First-principles data

LiCa4B3N6 [Im-3m, cubic]
functional: Kwant, on bands from HSE06 with spin-orbit coupling
remark: or more, for an indirect gap, without phonons
area-specific tunnel resistance at V = 0: 5 log₁₀ of Ω cm²

rock-salt MgS [Fm-3m]
functional: Kwant, on bands from HSE06 with spin-orbit coupling
remark: or more, for an indirect gap, without phonons
area-specific tunnel resistance at V = 0: 5 log₁₀ of Ω cm²